Co substituting for Ge (site 1 of 2) in Ge (P43212) (1 in 48) was studied in HSE06, where its calculated maximum gap around the Fermi energy equals 0.315 eV and its calculated E_gap (HOMO-LUMO) equals 0.000 eV.
Neutral H in an interstitial position in Rh (metallic rhodium) (supercell size: 27 atoms, reference: pure elements) was studied in PET-MAD-S 1.6 (machine-learned potential), where its E_f equals 0.29 eV.
Within PBEsol, Te incorporated on the Se sublattice in Cd3S4Se2Zn3 (P-4m2) (1 in every 4 substituted) is found to have a calculated maximum gap around the Fermi energy of 0.857 eV and a calculated E_gap (HOMO-LUMO) of 0.857 eV.
Within HSE12s, Nb substituting for Zr in Zr2Ag3 (I4/mmm) (1 in 10) is found to have a mean density of states in a window of roughly ±0.4 eV centred on E_F of 0.407 states/eV per atom.
Within LDA, a neutral He interstitial in KLiHgF6 (P312) (27-atom cell) (remark: doubtful: the average over energy may be far from the value at the Fermi level itself, and can even change the other way) is found to have a mean density of states in a window of roughly ±0.4 eV centred on E_F of 0.588 states/eV per atom.
Within HSE06+D3, Sn2SSe3 (Pmn21) is found to have a calculated lowest direct bandgap of 1.482 eV.
Within LDA, FeB (iron monoboride) (Pnma) is found to have a magnetic moment per atom of 0.55 Bohr magnetons per atom. Experiment gives it a saturation moment per atom of 0.56 μB (FeB type, bulk magnetic measurements).
Ba2Sr2Zn (I4/mmm) was studied in r²SCAN+D3(BJ), where its ΔH_f equals -0.07 eV/atom.
A neutral C vacancy (next to 3 Mo and 1 W) in W2MoSiC4 (P3m1) (32-atom cell, from the pure elements) was studied in HSE06 (remark: doubtful: it includes the strain energy of another functional's geometry), where its E_f equals 0.23 eV.
Within rVV10, Mo2S5TeW (Cm) (remark: doubtful) is found to have a m_e* of 0.68 m0.
Within r2SCAN, a (010)-oriented surface of AuIn4IrSr2 (Amm2) (film 9.0 angstroms in thickness) is found to have a ⟨d_NN⟩ of 2.831 Å, a film thickness measured between the outermost atomic centers of 7.013 Å and a shortest interatomic distance of 2.695 Å.
Ga2Te3 (I41md) was studied in HSE06, where its calculated maximum gap around the Fermi energy equals 1.729 eV and its calculated E_gap (HOMO-LUMO) equals 1.729 eV. In the lab, Ga2Te3 (sphalerite, F-43m) shows a band gap of 1.35 eV (298 K).
Pt4Se10Sn (P-3m1) was studied in rVV10, where its mean density of states in a window of roughly ±0.4 eV centred on E_F equals 0.263 states/eV per atom.
Mn incorporated on the Si sublattice in FeSi2 (iron disilicide) (P4/mmm) (1 in every 16 substituted) was studied in HSE06, where its mean density of states in a window of roughly ±0.4 eV centred on E_F equals 0.106 states/eV per atom, its electron spin polarization in an energy window around E_F equals 29.54 %, its total spin moment per cell equals 4.36 Bohr magnetons and its largest local magnetic moment (spin contribution) equals 3.942 Bohr magnetons.
Zr substituting for Sc (next to 3 C) in Sc8C3O (R-3m) (1 in 16) was studied in r2SCAN, where its mean density of states in a window of roughly ±0.4 eV centred on E_F equals 0.603 states/eV per atom.
A neutral Sb-on-As antisite in AsSb3Te3 (C2/m) (supercell size: 42 atoms, reference: pure elements) was studied in rVV10, where its E_f equals -0.13 eV.